First-principles data

Task: estimate the rev-vdW-DF2 result for SiH on the Si-terminated IrSi(011) surface (axes b < a < c).
Answer: net Bader charge on the adsorbate 0.69 e, work function change on adsorption (one adsorbate per 1.57 nm²) -0.11 eV and highest harmonic wavenumber of the adsorbate 2098 cm-1

Task: estimate the HSE06+rVV10 on r2SCAN+rVV10 geometries result for one Na atom on a substrate-free 1T-PtS2 single layer with an isolated S vacancy in the upper atomic plane of S (remark: not checked against measurements).
Answer: barrier to pass through the sheet from where it lands (from above) 3.42 eV and barrier to pass through the sheet from where it lands (from below) 3.31 eV

Task: estimate the r2SCAN result for an O atom (bonded to 2 Ga and 2 Zn; to 2 Ga and 1 Zn without the defect; 3.40 Å from the defect) at interstitial H (charge +1; as a hydroxyl; nearest metals Zn at 2.5 Å, In at 2.6 Å, Ga at 3.0 Å, In at 3.0 Å and In at 3.2 Å) in amorphous InGaZnO4 (a-InGaZnO4) (remark: such values missed their lab check; a learned potential made the glass; includes a lasting rearrangement of the glass; the sign means little, as η is near 1).
Answer: quadrupole coupling C_Q of ¹⁷O -2.45 MHz and field-gradient asymmetry η 0.99

Q: What does rev-vdW-DF2 give for In in place of one Ir atom in the top plane of the Ir(100) surface (remark: the real surface reconstructs, unlike this one)?
A: The height of In above the clean surface's top atoms is 0.63 Å, the displacement of In from the lattice site is 0.63 Å, the distance from In to the nearest Ir is 2.85 Å, the Bader charge of In is 0.64 e and the largest displacement of a host atom is 0.05 Å.

Task: estimate the HSE06 on r2SCAN geometries result for an O atom (bonded to 2 In, 1 Ga and 1 Zn; 3.15 Å from the defect) at interstitial H (charge +1; as a hydroxyl; nearest metals In at 2.6 Å, In at 2.6 Å, In at 2.7 Å, Ga at 2.8 Å and Ga at 2.9 Å) in amorphous In-Ga-Zn-O (In:Ga:Zn = 3:1:2) (remark: such values missed their lab check; a learned potential made the glass).
Answer: quadrupole coupling C_Q of ¹⁷O 4.00 MHz

Task: estimate the PBE0-D3(BJ) result for the gas-phase reaction SnMe3Ph → SnMe3 + Ph.
Answer: Sn-C distance to the leaving ligand in the reactant 2.144 Å, total Wiberg-Mayer bond order to the leaving ligand 0.84, relaxed force constant of the bond that breaks 220 N/m, Bader charge on the leaving ligand in the reactant -0.44 e and electronic dissociation energy to unrelaxed fragments 345 kJ/mol

Q: What does scalar-relativistic CCSD(T) give for a neutral Zn atom interacting with a neutral Y atom in vacuum (lowest-lying state found, unrestricted orbitals) (remark: less sure, as one determinant describes the pair poorly; unlike r2SCAN's)?
A: The net number of unpaired spins (2.4 Å apart) is 1.

Task: estimate the ωB97M-V/SMD//B3LYP-D4 result for the third intermediate in the aqueous cleavage of the Si-N bond of Si(NH2)3-NHSi(CH3)3 (a cluster model of SiCN) by water (3 further explicit waters, in pure water, associative path; at this point: adduct).
Answer: Si-N Wiberg bond order (bond to the leaving group) 0.40, intrinsic atomic orbital charge on the central Si 1.70 e, intrinsic atomic orbital charge on the leaving N -0.91 e and Si-O Wiberg bond order (new bond) 0.88

Q: What does scalar-relativistic CCSD(T) give for a neutral Ar atom interacting with a neutral Co atom in vacuum (energies in the center-of-mass system, classical scattering by the repulsive branch of the lowest state identified) (remark: not checked against measurements; less sure, as one determinant describes the pair poorly)?
A: The momentum-transfer cross section (at 100 eV) is 3.05 Å², the momentum-transfer cross section (at 300 eV) is 1.79 Å², the momentum-transfer cross section (at 1000 eV) is 0.958 Å² and the momentum-transfer cross section (at 3000 eV) is 0.456 Å².

Q: What does r2SCAN give for Ta at the Σ9 (221)[1-10] symmetric tilt grain boundary in fcc Cu (substituting for Cu 2.2 Å from the boundary plane, one solute atom per 0.77 nm²) (remark: this method missed its lab check)?
A: The segregation energy from a substitutional site in bulk Cu (negative if bound) is -0.07 eV.

Task: estimate the r2SCAN result for Nb on Ru's site at the I2 stacking fault on (0001) in Ru (space group P63/mmc).
Answer: Bader charge of Nb (on the site nearest the fault plane) 1.31 e, distance from Nb to its nearest atom (on the site nearest the fault plane) 2.69 Å, Bader charge of Nb (far from the fault) 1.31 e, distance from Nb to its nearest atom (far from the fault) 2.674 Å and relaxation volume (far from the fault) 4.1 Å³

Q: What does r2SCAN+rVV10 give for perovskite CaHfO3 ((001) film at +1% biaxial strain, space group P21/m) (remark: not checked against measurements)?
A: The mean bond length of Ca is 2.458 Å, the shortest bond of Ca is 2.332 Å, the effective coordination number of Ca is 6.4, the largest displacement of Ca from its ideal site is 0.30 Å, the mean bond length of Hf is 2.086 Å and the shortest bond of Hf is 2.068 Å.

Q: What does r2SCAN+rVV10 give for lone Mo atom on a substrate-free pristine 1T-HfS2 single layer (transition state for permeation through the layer)?
A: The distance from the sheet's mid-plane is 0.25 Å, the Bader charge of Mo is 0.49 e, the Hirshfeld moment of Mo is 0.09 μB, the net spin moment is 0 μB, the shortest Mo-S distance is 2.37 Å and the shortest Mo-Hf distance is 2.52 Å.

Q: What does RPBE on r2SCAN+rVV10 geometries give for the short-circuited TiN(111)/Pca2_1-Hf0.5Zr0.5O2(001)/TiN(111) heterostructure with each electrode terminated by its Ti plane (8 cation planes thick, ordered alloy, rock-salt TiN strained to fit the film, abrupt single-domain model, polarization counted from cubic fluorite, with 1/2 N added for each outermost cation at its top interface) (remark: not checked against measurements; a band edge is near the Fermi level in r2SCAN+rVV10, so carriers may spill into the film; such voltages were far off in lab checks, mostly with the wrong sign)?
A: The built-in voltage (top electron barrier minus bottom, at zero displacement field) is 0.08 V.

Task: estimate the DD-PBE0 on HSE06 geometries result for Mn_Si in β-silicon nitride (space group P63/m) (charge -1, spin 2, about Cs symmetry, nucleus: Si with 4 N at 1.70 to 1.74 Å, 2.99 Å from the atom with the most spin) (remark: the isotropic part lacks core polarization).
Answer: isotropic ²⁹Si hyperfine coupling a -4.70 MHz and axial ²⁹Si hyperfine coupling b (A∥ = a + 2b) -0.79 MHz

Task: estimate the r2SCAN+rVV10 result for a single Cu adatom on Ta(110) with 0.25 ML In substituted into the top layer (remark: not checked against measurements; the added element's arrangement is assumed).
Answer: hopping diffusion barrier in the easiest direction 0.767 eV